CuMgBeInTe<sub>4</sub> (I-4, #82) was studied in r2SCAN+rVV10, where its volume per atom equals 29 Å³/atom.
Within r2SCAN+U+rVV10, KCu3O4 (Cmmm) is found to have a volume per atom of 14 Å³/atom.
Tm<sub>2</sub>Ru<sub>2</sub>Sn (P4/mbm, #127) was studied in r2SCAN, where its volume per atom equals 20 Å³/atom.
Within r2SCAN, LaRu2P2 (Immm) is found to have a volume per atom of 19 Å³/atom.